DFT results

| Compound | Space group | Functional | Volume [A^3/atom] |
|---|---|---|---|
| Ce2Ag8Al9 | R-3m | GGA-PBE | 18.5 |
| Rb2NaAuO2 | I4/mmm | r2SCAN meta-GGA | 23.5 |
| silyl fluoride (SiH₃F) | Cmc2₁ | r2SCAN meta-GGA | 14.4 |
| LiMnFeO3 | C2221 | r2SCAN+U | 11.8 |